First-principles data

GGA-PBEsol gives a neutral Ir-on-Ge antisite defect in LaIrGe [#194] (24-atom cell) a mean density of states in a window of roughly ±0.4 eV centred on E$_{F}$ of 0.757 states/eV per atom. HSE predicts that the (0001) surface of TaIr3 [R-3m] (11.1 Å film) has a calculated band-gap energy of 0.00 eV. PET-OMAD-S+D3(BJ) (machine-learned potential) gives a BeZn$_{2}$S$_{3}$(010) slab [#44] (21.9 Å film) a γ$_{surf}$ of 0.86 J/m². r²SCAN+SOC predicts that neutral interstitial Rh in Ca$_{2}$TiRh$_{4}$As$_{3}$ [#115] (30-atom cell) has a mean density of states in a window of roughly ±0.4 eV centred on E$_{F}$ of 0.532 states/eV per atom.